{"compound": "Co2Ga2Sn", "space_group": "P-3m1, no. 164", "system": "Si atom occupying a Ga lattice site, 25% Si", "method": "HSE06", "electronic DOS in a window of about ±0.4 eV centered on the Fermi energy [states/eV per atom]": 0.369}
{"compound": "scheelite-type LuVO4", "space_group": "I41/a", "system": "Se substituting for O, 12.5% Se", "method": "PBEsol", "calculated width of the largest electronic gap close to E_F [eV]": 1.154, "calculated E_gap (HOMO-LUMO) [eV]": 1.154, "observed": "undoped LuVO4 (I41/amd): band gap 3.8 eV (single crystal)"}
{"compound": "NiCu15", "space_group": "P-6m2, no. 187", "system": "neutral H at an interstitial site, 48-atom cell, Cu-rich", "method": "HSE06", "remark": "doubtful: it includes the strain energy of another functional's geometry", "formation energy E_f [eV]": 0.08}
{"compound": "Au5Cu3Sn8", "space_group": "P3m1", "system": "Pb substituting for Sn (site 6 of 8), 1 in 24", "method": "HSE06", "electronic DOS in a window of about ±0.4 eV centered on the Fermi energy [states/eV per atom]": 0.296}
{"compound": "PtPd2Al", "space_group": "I4/mcm, no. 140", "method": "r2SCAN+SOC", "electronic DOS in a window of about ±0.2 eV centered on the Fermi energy [states/eV per atom]": 0.545}
{"compound": "vacancy-ordered double perovskite Cs2TeBr6(111) slab", "system": "6.3 Å film", "method": "PBEsol", "electron affinity χ [eV]": 3.77}
{"compound": "Y6CoSn2", "space_group": "P31m, no. 157", "system": "Cd atom occupying a Sn lattice site, 1 in 6", "method": "HSE06", "remark": "doubtful: it includes the strain energy of another functional's geometry", "substitutional energy [eV]": 1.00}
{"compound": "BaZn3Al4", "space_group": "P4/mmm, no. 123", "system": "Ge atom occupying an Al lattice site, 1 in 16", "method": "HSE06", "remark": "doubtful: it includes the strain energy of another functional's geometry", "substitutional energy [eV]": 0.02}
{"compound": "NiAuSn8Sb10", "space_group": "Cmmm, no. 65", "method": "r2SCAN", "mass density [g/cm³]": 7.362, "⟨d_NN⟩ [Å]": 2.895, "length of lattice vector a [Å]": 6.020, "unit cell dimension b [Å]": 30.01, "c-axis lattice parameter [Å]": 6.050, "mean Au–neighbor distance (6 nearest neighbors) [Å]": 2.933}
{"compound": "CaPd4Al6", "space_group": "P-6m2", "system": "neutral Pd vacancy (9-fold site), 33-atom cell, from the pure elements", "method": "r2SCAN", "formation energy E_f [eV]": 2.60}
{"compound": "Co4Ni2Cu", "space_group": "P3m1, no. 156", "system": "Ag atom occupying a Ni lattice site (site 3 of 4), 8.33% Ag", "method": "PBEsol", "length of lattice vector a [Å]": 2.472, "c-axis lattice parameter [Å]": 28.23, "⟨d_NN⟩ (dopant site, 12-fold coordination) [Å]": 2.520, "volume change per atom [%]": 1.550}
{"compound": "Zr5Te4", "space_group": "I4/m", "system": "(001) surface, 3.8 Å film", "method": "HISS", "ionization potential (IP) [eV]": 3.62}